DFT-PBEsol predicts that Zn3HfMg2 (P4/mmm) has a V/N of 17.1 Å³/atom.
DFT-PBEsol gives Ti3HfSi2C6 (P3m1) (remark: doubtful) an average high-frequency dielectric constant of 17.05, a mean κ_lat (T = 300 K) of 37.02 W/mK, a phonon thermal conductivity perpendicular to the c-axis at 300 K of 53.80 W/mK, a κph ∥ c at 300 K of 3.456 W/mK, an orientation-averaged phonon thermal conductivity at 300 K for isotopically pure material of 39.50 W/mK and a n∞ (orientational average) of 4.130.
DFT-PBEsol gives Lu4Se3O4 (Amm2) a ΔEf of -2.81 eV/atom.
r2SCAN+rVV10 predicts that TaNi (P4/mmm) has a basal-plane resistivity scaling figure of merit (ρ0λ) of 5.390 10⁻¹⁶ Ω m² and a ρλ along the c-axis of 6.405 10⁻¹⁶ Ω m².
DFT-PBEsol gives Ga4NiCo3Ge4 (I-42m) (remark: not the ground state) a V/N of 14.0 Å³/atom.
DFT-r2SCAN predicts that Mg2Be2SeTe3 (R3m) has a static εr of 8.0.
DFT-HSE06 predicts that GaYN2 (P2/m) (at the lattice parameters of ScGaN2) has a calculated energy gap of 2.11 eV.
PET-OMAD-S (machine-learned potential) predicts that Ti3CuAl2 (P3m1) has a V/N of 15.5 Å³/atom.
DFT-PBEsol gives Ni2TaSi2 (I4/mmm) (at 10 gigapascals) a mean density of states in a window of roughly ±0.2 eV centred on EF of 0.493 states/eV per atom.
MS-PBEl gives MoWTa2P4 (P3m1) a mean density of states in a window of roughly ±0.2 eV centred on EF of 0.413 states/eV per atom.
DFT-PBEsol gives molybdenum dinitride (P6_422) (remark: doubtful) a static εr of 55.0.
DFT-r2SCAN gives AlZnSr4 (P4/mmm) a V/N of 38.1 Å³/atom.
DFT-PBEsol gives AlGa2NSb2 (I-4m2) a mean density of states in a window of roughly ±0.2 eV centred on EF of 0.350 states/eV per atom.
r2SCAN+D3(BJ) predicts that InAg2BSe4 (I-4) has a direction-averaged hole mass mh (harmonic mean) of 0.665 m₀.
DFT-r2SCAN gives TaSi (P2_13) a bulk resistivity at room temperature of 19.5 μΩ cm.
DFT-HSE06 predicts that CuCdPbMgTe4 (P2/m) has a lowest ω_opt(Γ) (< 0 if imaginary) of -75.93 cm-1.
DFT-r2SCAN gives Mg3S2Se (R3m) a crystallographic density Dx of 2.507 g/cc, a mean nearest-neighbour (NN) spacing of 2.470 Å, a unit cell dimension a of 4.082 Å, a unit-cell edge length c of 29.75 Å and an average distance from the Mg site to its 4 nearest neighbors of 2.494 Å.
DFT-PBEsol gives InNi6Sb (P-6m2) a ΔEf of -0.15 eV/atom.
DFT-r2SCAN gives Cu3FeSi6N6 (P-31m) a crystallographic density Dx of 2.544 g/cc, a mean nearest-neighbour (NN) spacing of 1.636 Å, a unit cell dimension a of 6.613 Å, a unit-cell edge length c of 8.601 Å and an average distance from the Si site to the atoms in its nearest-neighbour shell of 1.561 Å.
DFT-r2SCAN gives zinc tin antimonide (I-42d) (-2% uniaxial strain parallel to [110]) a ⟨ε⊥⟩ of 0.491 %.
DFT-HSE06 gives ZnCoSb (F-43m) a mean density of states in a window of roughly ±0.2 eV centred on EF of 0.494 states/eV per atom, a mean Fermi velocity ⟨vF⟩ of 8.066 10⁵ m/s, a G_Hill of 43.38 GPa, a modulus of elasticity (Hill average) of 116.2 GPa, a second-order elastic constant C11 of 176.9 GPa and a second-order elastic constant C12 of 92.08 GPa.
DFT-PBEsol gives RuCu (P4mm) a ΔEf of 0.25 eV/atom.
DFT-HSE06 predicts that CsAuCl6 (R-3) has a calculated smallest direct gap of 2.394 eV.
HSE12s gives Mg3CaSe4 (Cm) (-2.4% uniaxial strain parallel to [010]) a calculated energy gap of 3.54 eV.